DFT results

DFT-PBE run on trigonal Li3Sc3Ni2Ge3 (P3m1) finished: mass density = 4.94 g/cm^3, energy relative to the most stable decomposition products = 96 meV/atom, crystal binding energy relative to isolated atoms = 3.99 eV/atom
hybrid DFT (HSE06) run on tetragonal BaSmMn2O5 (P4/nmm) (remark: 4f moments left out) finished: maximum local magnetic moment = 3.93 μ_B, magnetic polarization J = 0.00 T